{"compound": "In2O3 (cubic, Ia-3) with a substitutional Te content of 9.5×10²⁰/cm³ (3.12% of In lattice sites)", "system": "supercell with periodic neutral dopants, first shell 6 O, lattice vectors of the undoped host (r2SCAN), local symmetry 3", "method": "DFT-r2SCAN", "remark": "not checked against measurements; another form is close in energy, and other methods may prefer it", "(Δa/a)/N_dopant [Å3]": 3.09, "computed ΔEg from dopant-induced strain only [eV]": -0.050}